Within CCSD(T)//ωB97X-D3(BJ), the SiF₂(NH₂)⁺ + F + 2e⁻ channel in electron ionization of gaseous SiF₃(NH₂) (remark: not checked against measurements) is found to have a thermodynamic threshold energy at 0 K of 14.61 eV. the gas-phase dissociative electron attachment e⁻ + SbMe2(iPr) → SbMe(iPr) + CH3⁻ was studied in ωB97M-V//ωB97X-D3(BJ) (remark: not checked against measurements), where its thermodynamic threshold energy at 0 K equals 2.49 eV.